Computed values

r2SCAN+rVV10 predicts that hexagonal Ru(10-10) deposited on orthorhombic Cs2P3(111) has a minimum distance across the interface d_min of 2.30 Å and an interface dipole barrier of 3.07 eV. r²SCAN gives an YPt3 contact to ZnO(0001) an interfacial energy γ of -0.54 J/m^2. r2SCAN+rVV10 gives Fm-3m BaF2(110) on monolayer MoTe2 (remark: this method missed its lab check) an out-of-plane electronic dielectric constant of the film of 2.30. r2SCAN+rVV10 with HSE06 band edges gives Sn(100)/rutile-type SnO2(110) an electron injection barrier of -0.27 eV. HSE06 with spin–orbit coupling gives the In0.125Al0.3125Ga0.5625P/AlP heterojunction grown on GaP(001) a CBO (AlP relative to In0.125Al0.3125Ga0.5625P) of -0.377 eV, a VBO (In0.125Al0.3125Ga0.5625P relative to AlP) of 0.496 eV, a computed bandgap of In0.125Al0.3125Ga0.5625P of 2.085 eV and a computed bandgap of AlP of 2.204 eV. r²SCAN gives Ga in place of Si at the interface of CoSi2(110) on Si(110) (1.59×10¹⁴ per cm²) (remark: the contact is strongly strained; an idealized interface; this method failed its lab check) a substitutional impurity energy on the cobalt site in the bulk region of CoSi2, referenced to the principal interface site of 0.71 eV. r2SCAN with HSE06 band edges gives a RuAl contact to Ge(110) (remark: this method failed its lab check) an electron injection barrier of 0.60 eV and a hole injection barrier of 0.05 eV. r2SCAN+rVV10 gives antifluorite Ir2P(100) deposited on hexagonal MgTe(11-20) (remark: this method failed a lab check: work of separation) a work per unit area to separate the interface into two free surfaces of 1.91 J/m^2. r2SCAN with hybrid band edges predicts that a film of a-Ca0.6Sr0.4O on GaN (remark: a learned potential made the glass) has a VBO (GaN relative to Ca0.6Sr0.4O) of 0.538 eV. r²SCAN predicts that a LaSi2 contact to CdTe(001) has an interfacial energy γ of -0.60 J/m^2. r2SCAN+rVV10 with HSE06 band edges gives cubic La2Hf2O7(110) covered by antifluorite Ir2P(110) (remark: this method failed a lab check: a barrier's change between two metals on one substrate) an electron injection barrier of 2.52 eV and a hole injection barrier of 3.38 eV. r2SCAN+rVV10 predicts that R-3m NaLuS2(0001) on P63/mmc MoSe2(0001) has a work per unit area to separate the interface into two free surfaces of 0.29 J/m^2, a minimum distance across the interface d_min of 2.83 Å and an interface dipole barrier of -1.23 eV. r2SCAN with HSE06's opening gives amorphous SiO2/largely crystalline HfO2 with an oxide layer of 50% Ge and 50% Sr (remark: a learned potential made the glass) a computed band gap Eg of the slab of 4.756 eV. r2SCAN with HSE06 band edges gives the interface between largely disordered MoTl and a-ZrO2, with 4.5 interfacial O atoms per nm² (remark: a learned potential made the glass; doubtful) a hole injection barrier of 3.251 eV. r2SCAN+rVV10 predicts that I4/mcm BaTe2(101) on Pnma MoO3(100) has a work per unit area to separate the interface into two free surfaces of 0.70 J/m^2, a minimum distance across the interface d_min of 2.54 Å and an interface dipole barrier of -2.54 eV. r2SCAN+rVV10 predicts that MoSSe monolayer (S side down) on a TiN(100) electrode has a Wad (unrelaxed) of 0.789 J/m^2, a sheet-to-surface distance of 2.891 Å, a work function Φ of the contact of 2.868 eV and a sheet-induced vacuum level shift of 0.975 eV.